compound	symmetry	method	single-crystal elastic constant C44 [GPa]	ν$_{VRH}$	polycrystalline longitudinal elastic wave velocity v$_l$ [km s⁻¹]	transverse sound velocity v$_t$ of the polycrystalline aggregate [km s⁻¹]	Debye temperature Θ$_D$ from the average sound velocity [K]
Ti2NbGa2	P4/mbm	PET-OMat-S (machine-learned potential)	84.71	0.290	5.725	3.113	404.9
WCrNb	P$\bar{4}$m2, no. 115	PET-OMat-S (machine-learned potential)	70.96	0.366	5.240	2.408	321.3
ordered TiTa$_{0.5}$Nb$_{0.5}$NiAl$_5$	I4/mmm, no. 139	MACE-MPA-0 (machine-learned potential)	76.07	0.293	6.620	3.583	481.4
GaRh$_2$YGe	P4/nmm, no. 129	MACE-MPA-0 (machine-learned potential)	29.76	0.386	4.408	1.901	244.3